According to r²SCAN, CaLuO(BO3) in Pnma (at 300 K) has a cubic-to-harmonic force ratio in percent at classical thermal displacements of 14, a percent 4-phonon contribution to τ⁻¹ of heat-carrying phonons of 12 and a percentage of lattice thermal conductivity from wave-like tunnelling of 13. At the r²SCAN level, MoO3 in Pna21 (at 300 K) shows a cubic-to-harmonic force ratio in percent at classical thermal displacements of 14, a percent 4-phonon contribution to τ⁻¹ of heat-carrying phonons of 10 and a percentage of lattice thermal conductivity from wave-like tunnelling of 11. At the r²SCAN level, wolframite-type GaTaO4 in P2/c (at 300 K) shows a cubic-to-harmonic force ratio in percent at classical thermal displacements of 13, a percent 4-phonon contribution to τ⁻¹ of heat-carrying phonons of 4 and a percentage of lattice thermal conductivity from wave-like tunnelling of 5. At the r²SCAN level, GePtTe in P213, cubic (at 600 K) shows a cubic-to-harmonic force ratio in percent at classical thermal displacements of 20, a percent 4-phonon contribution to τ⁻¹ of heat-carrying phonons of 5 and a percentage of lattice thermal conductivity from wave-like tunnelling of 1. According to r2SCAN+U, sarcopside-type Co3O8P2 in P21/c, monoclinic (at 600 K) has a cubic-to-harmonic force ratio in percent at classical thermal displacements of 19, a percent 4-phonon contribution to τ⁻¹ of heat-carrying phonons of 14 and a percentage of lattice thermal conductivity from wave-like tunnelling of 25. At the r²SCAN level, O4PtSn in I41md, tetragonal (at 300 K) shows a cubic-to-harmonic force ratio in percent at classical thermal displacements of 13, a percent 4-phonon contribution to τ⁻¹ of heat-carrying phonons of 16 and a percentage of lattice thermal conductivity from wave-like tunnelling of 2. According to r2SCAN+U, CuFe4NiO8 in C2/m, monoclinic (at 600 K) has a cubic-to-harmonic force ratio in percent at classical thermal displacements of 25, a percent 4-phonon contribution to τ⁻¹ of heat-carrying phonons of 9 and a percentage of lattice thermal conductivity from wave-like tunnelling of 8. According to r²SCAN, Ca2PdO4 in Pbam (at 600 K) has a cubic-to-harmonic force ratio in percent at classical thermal displacements of 22, a percent 4-phonon contribution to τ⁻¹ of heat-carrying phonons of 13 and a percentage of lattice thermal conductivity from wave-like tunnelling of 6. At the r²SCAN level, Al2S4Zn in Fd-3m, cubic (at 600 K) shows a cubic-to-harmonic force ratio in percent at classical thermal displacements of 22, a percent 4-phonon contribution to τ⁻¹ of heat-carrying phonons of 8 and a percentage of lattice thermal conductivity from wave-like tunnelling of 10. According to r²SCAN, FK5O16Pr4Si4 in I-4, tetragonal (at 600 K) has a cubic-to-harmonic force ratio in percent at classical thermal displacements of 21, a percent 4-phonon contribution to τ⁻¹ of heat-carrying phonons of 12 and a percentage of lattice thermal conductivity from wave-like tunnelling of 39. At the r²SCAN level, O4SnZr in C2/c, monoclinic (at 300 K) shows a cubic-to-harmonic force ratio in percent at classical thermal displacements of 14, a percent 4-phonon contribution to τ⁻¹ of heat-carrying phonons of 4 and a percentage of lattice thermal conductivity from wave-like tunnelling of 8. According to r²SCAN, Ge2W in I4/mmm, tetragonal (at 600 K) has a cubic-to-harmonic force ratio in percent at classical thermal displacements of 18, a percent 4-phonon contribution to τ⁻¹ of heat-carrying phonons of 18 and a percentage of lattice thermal conductivity from wave-like tunnelling of 2.